DFT results

Calculations on a sheet of CrSeBr (Pmmn) (1 layer) with rVV10 yield a mean distance to the nearest neighbour of 2.543 Å, a height between the outermost atoms of 5.776 Å, a lattice constant a of 3.652 Å and a lattice constant b of 5.068 Å.
With HSE06 hybrid DFT, we obtain for the (110) face of monoclinic Ag4SbSe4 (C2/m) (14.7-Å-thick slab) a density of states within about 0.2 eV of the Fermi level of 0.238 states/eV per atom.
Calculations on the point defect V_Cl^{×} in tetragonal Ba3InSe4Cl (I4/mcm) (36-atom supercell, referenced to the pure elements) with PET-OMat-S (machine-learned potential) yield a formation energy of 3.18 eV.
With BEEF-vdW, we obtain for quaternary Heusler CrFeCoGe a density of states within about 0.2 eV of the Fermi level of 0.698 states/eV per atom, a mean Fermi velocity of 1.433 10⁵ m/s, a spin polarisation near the Fermi level of 97.73 % and a largest spin moment on one atom of 1.724 μB.
Calculations on the point defect V_Ge^{×} (4-fold site) in tetragonal strontium magnesium indium germanide (Sr2Mg4InGe3) (P-4m2) (30 atoms/cell) with r2SCAN meta-GGA yield a mean outward shift of the defect site's first shell of neighbours of -0.038 Å and a largest shift of a host atom of 0.102 Å.
Calculations on a (11-20) film of magnesium zinc telluride (MgZn3Te4) (approximately 11 Å thick, with O on the outermost Te sites) with HISS yield an electron affinity of 2.92 eV.
Calculations on hexagonal Lu-Ni-Pb compound LuNiPb (P-62m) with r2SCAN meta-GGA yield a volume of 19.8 Å³ per atom.
With r2SCAN meta-GGA, we obtain for a (010) film of Ti-Pt compound TiPt2 (approximately 8 Å thick, with Ni on the outermost Pt sites) a magnetic moment of 0.38 μB per atom.